Simulation summary

hydroxylated monoclinic HfO2(-111), with 2.3 terminal OH and 2.3 bridging OH per nm², gain peak (mostly the O-H stretch of OH bonded to two Hf) in the infrared difference spectrum (after less before, reacting groups only, field normal to the surface, 20 cm-1 line width) of the step O-H* + HfCl4 → O-HfCl3* + HCl, 1.3 nm² cell; r²SCAN+rVV10 (remark: such values missed their lab check in r2SCAN+rVV10; the product may have lower forms); wave number (harmonic) 3786 cm-1
Al(CH₃)Cl₂ on Al-terminated Al₃Ti(110); RPBE//rev-vdW-DF2 (remark: the same calculation in rev-vdW-DF2 missed its lab check); E_ads (negative if bound) -0.94 eV; E_form using solid Al and CH₄, HCl and H₂ gases as references -2.36 eV
Si₃Ge:As (P-4m2, [As] = 1.9×10²⁰ cm⁻³, 1.56% of Ge sites), ordered alloy supercell, periodic charge-neutral doping, pristine r2SCAN lattice constants, SOC not included; r2SCAN (remark: not checked against measurements; the sampled k-points may miss some valleys); electron Fermi energy (EF − Ec) with the donors replaced by host atoms and their electrons compensated by jellium 0.225 eV
Rh substituted at the Ru position in non-crystalline Ru₇₀Ta₃₀, mean across local environments, one per site; PBEsol on r²SCAN geometries (remark: not checked against measurements; a learned potential made the glass); formation energy of the substitutional atom, bulk Rh and Ru references -0.30 eV
amorphous In-Ga-Zn oxide (In:Ga:Zn = 3:1:2), O atom (bonded to 3 In and 1 Zn at 2.03 to 2.55 Å), defect-free, quenched sample 1; LAK on r²SCAN geometries (remark: such values missed their lab check; a learned potential made the glass); ¹⁷O NMR quadrupolar coupling parameter C_Q 1.51 MHz
diamond cubic elemental silicon, substitutional Bi adjacent to substitutional Ga, charge 0, atom: Bi with 3 Si at 2.61 Å and 1 Ga at 2.67 Å, part of the defect; r²SCAN ΔSCF (remark: such values missed their lab check, which had only other elements; one k-point can split like atoms by about 0.3 eV; the frozen core may make Bi's shifts too large); Bi 4f binding energy minus that of bismuth substituting for silicon in charge state +1 -0.61 eV; initial-state Bi 4f binding-energy shift with respect to the Bi_Si defect with charge +1 -0.62 eV; Bi 4f XPS shift due to final-state effects (referenced to bismuth substituting for silicon in the +1 charge state) 0.01 eV
gas-phase reaction Hf(MeCp)2(CH3)2 + cyclo[CH2SiH2CH2SiH2] → Hf(CH2SiH2CH2SiH2CH3)(MeCp)2(CH3), second reactant: a molecular model of a carbosilane ring of two Si; surface modeled: a low-k organosilicate; ωB97M-V//ωB97X-D3(BJ) (remark: not checked against measurements; another of the model's groups binds in the highest saddle, which may lie too low); activation enthalpy at 298 K relative to the separated reactants on the singlet surface 151.1 kJ mol⁻¹
monoclinic ZrO₂, space group P21/c, with Y on 6.25% and Ta on 6.25% of cation sites, unstressed, disorder represented by a single Zr₂₈Y₂Ta₂O₆₄ quasirandom cell; r2SCAN (remark: not checked against measurements); computed VBM–CBM gap (counting any defect levels) 4.01 eV
organosilicate glass (SiCOH) with one methyl group to each Si (modelled as Si22C22O33H66), one H2 molecule, at one cell's lowest site, centred 2.37 Å from the nearest atom of the undisturbed glass, closest contact H to H 2.50 Å; r²SCAN on r²SCAN+rVV10 geometries (remark: not checked against measurements; the glass is a bond-switching model); binding energy of the dissolved species in the host (free gas as zero, negative if bound) 0.00 eV
gallium zinc oxide (amorphous, 1 Ga per 1 Zn), Zn atom (bonded to 4 O; 3.80 Å from the defect) at an O vacancy (charge 0; the missing O was bonded to 2 Ga and 2 Zn; nearest metals Zn at 1.7 Å, Ga at 1.8 Å, Ga at 1.8 Å, Zn at 2.6 Å and Zn at 3.1 Å); LAK on r²SCAN geometries (remark: such values missed their lab check; a learned potential made the glass); ⁶⁷Zn quadrupole coupling constant (C_Q) -18.0 MHz
SiMe3F adsorbed on bare TiN(100), molecular adsorbate, areal density 0.86 nm⁻²; r²SCAN+rVV10; slab deformation energy 0.03 eV; E_def(adsorbate) 0.06 eV; interaction energy of the strained adsorbate and surface in the distortion/interaction analysis -0.87 eV; nonlocal dispersion contribution to the adsorption energy -0.40 eV
the reaction AlH(CH3)F* → AlH(CH3)* + F* on Al/Ir-terminated IrAl(110); harmonic transition-state theory on r²SCAN+rVV10//rev-vdW-DF2 (remark: the same calculation in rev-vdW-DF2 missed its lab check on barriers; the saddle has no imaginary mode on a rigid slab); log10 of the fraction of gas-phase collisions with the surface that lead to reaction at 300 °C 0.0
gaseous Mn2(CO)10, name: dimanganese decacarbonyl; binary-encounter-Bethe (BEB) theory on Hartree-Fock orbitals with an ωB97M-V threshold (remark: not checked against measurements; its ionization threshold is unsure; Hartree-Fock's electronic state may differ from DFT's); total electron-impact ionization cross section Q_ion(50 eV) 24.3 Å²; total electron-impact ionization cross section Q_ion(70 eV) 28.2 Å²; total electron-impact ionization cross section Q_ion(100 eV) 29.8 Å²; total electron-impact ionization cross section Q_ion(200 eV) 26.6 Å²; total electron-impact ionization cross section Q_ion(500 eV) 17.2 Å²; total electron-impact ionization cross section Q_ion(1000 eV) 10.9 Å²
Zr2Zn [I4/mmm], r2SCAN structure; r²SCAN + Boltzmann transport with a constant mean free path (remark: not checked against measurements; the lattice has imaginary phonons at 295 K in one or more functionals); Δρ⊥/ρ0 (orbital, averaged over three axes, Bλ = 100 T·nm) 0.93 %; Δρ⊥/ρ0 (orbital, averaged over three axes, Bλ = 1000 T·nm) 38 %; three-axis-averaged longitudinal orbital magnetoresistance at Bλ = 100 T·nm 0.41 %; three-axis-averaged longitudinal orbital magnetoresistance at Bλ = 1000 T·nm 17 %
a-InGaZnO₄ cooled at a rate of 270 × 10¹² K/s, O atom (neighbours Zn at 1.92 Å (which has 5 O), Zn at 1.97 Å (4 O), In at 2.02 Å (5 O); 3.97 Å from the defect) at an O vacancy holding one H (charge -1; as H on metal; the missing O was bonded to 1 In, 1 Ga and 1 Zn; nearest metals Zn at 1.5 Å, Ga at 2.0 Å, In at 2.8 Å, In at 3.2 Å and Ga at 3.3 Å); HSE06 on r²SCAN geometries (remark: such values missed their lab check; a learned potential made the glass; it may ionize in a larger cell; metals trap two of the electrons, and in HSE06 such forms are almost never as stable as charge +1; the sign means little, as η is near 1); ¹⁷O NMR quadrupolar coupling parameter C_Q -2.77 MHz; quadrupolar asymmetry 0.86
decomposition of chemisorbed or physisorbed AlH(CH₃)₂ to surface-bound Al(CH₃)₂ and H on Al/Ni-terminated NiAl(110); harmonic transition-state theory on r²SCAN+rVV10//rev-vdW-DF2 (remark: the same calculation in rev-vdW-DF2 missed its lab check on barriers); log₁₀ of the forward rate constant kf (s⁻¹) at 200 °C 13.0; log₁₀ of the forward rate constant kf (s⁻¹) at 300 °C 13.1; log₁₀ of the forward rate constant kf (s⁻¹) at 400 °C 13.1; lg(k_rev/s⁻¹) at 300 °C, site-normalised, unit coverages 11.3; log10 of the fraction of gas-phase collisions with the surface that lead to reaction at 300 °C 0.0
3C-SiC [F-43m], vacancy of C next to a vacancy of Si, 3C polytype, charge -1, spin 1/2, about Cs symmetry, nucleus: Si with 4 C at 1.88 to 1.89 Å, 4.63 Å from the atom with the most spin, mean of 2 alike; PBEsol on HSE06 geometries (remark: the isotropic part lacks core polarization); Si-29 contact hyperfine constant -5.62 MHz; axial spin-dipolar term b of the ²⁹Si A-tensor (A∥ = a_iso + 2b) -1.11 MHz
Si₄O₅N₂ (amorphous), one NH3 molecule, most stable location in one simulation box, center-to-nearest-atom distance in undisturbed glass: 2.4 Å, shortest contact: N···Si 2.04 Å; rev-vdW-DF2 on r²SCAN+rVV10 geometries (remark: not checked against measurements; a learned potential made the glass); binding energy of the dissolved species in the host (free gas as zero, negative if bound) -0.74 eV
Li2AgSn [F-43m], r2SCAN structure; r²SCAN+SOC + Boltzmann transport with a constant mean free path (remark: the same calculation in r2SCAN missed its lab check); low-field Hall coefficient R0 at T = 295 K 2.49 ×10⁻¹⁰ m³/C
gas-phase reaction CoCp(CO)2 + Si(NH2)4 → Co(NH2)(CO)2 + Si(NH2)3(cyclo[CHCHCHCHCH]), second reactant: a molecular model of an amino group; surface modeled: silicon nitride; transition-state theory with Eckart tunneling on ωB97M-V//ωB97X-D3(BJ) (remark: not checked against measurements; another of the model's groups binds in the highest saddle, which may lie too low; needs a change of spin, so may be far slower); log_10 P_rxn per collision (triplet PES, T = 100 °C, high-pressure limit) -26.4; log_10 P_rxn per collision (triplet PES, T = 200 °C, high-pressure limit) -21.8; log_10 P_rxn per collision (triplet PES, T = 300 °C, high-pressure limit) -19.0; log_10 P_rxn per collision (triplet PES, T = 400 °C, high-pressure limit) -17.0
homolytic cleavage of the Fe–Cl bond in gaseous FeCl; PBE0-D3(BJ)//ωB97X-D3(BJ) (remark: not checked against measurements; a ground state's spin is unsure); 0 K bond dissociation energy 3.69 eV
fragmentation of surface-bound Mo(NH₃)F₅ into surface-bound MoF₅ and NH₃ on the (001) face of beta-Mo₂N terminated by molybdenum and nitrogen; rev-vdW-DF2 (remark: this method missed its lab check); activation energy from the adsorbed reactant 0.06 eV
Si₂N₂O (amorphous), reaction Si-N + H2 → Si-H + H-N of one molecule with one Si-N bond, one representative scissile bond of 1.69 Å making angles of 90° and 156° at N, first shells: 1 O and 3 N around the attacked Si, 3 Si around the leaving N; r²SCAN+rVV10 (remark: a learned potential made the glass; the attacked bond doesn't fully break); ΔE_ZPE at the TS (vs. free gas + empty glass) 0.13 eV; change in zero-point energy on reaction (from the free molecule and the empty glass) 0.29 eV
Pb_1 on monolayer MoS₂; transition-state theory on PBEsol (remark: the same calculation in r2SCAN+rVV10 missed its lab check on barriers; the prefactor is assumed, and may be tenfold off); k_hop per path along the easiest direction (T = 25 °C) 2.4e+11 s⁻¹